Si(001) contacted by Cr3Ga; DFT (r2SCAN); specific interface energy γ_i 1.30 J/m^2
Tl on BeTe(001); DFT (r2SCAN); specific interface energy γ_i 0.17 J/m^2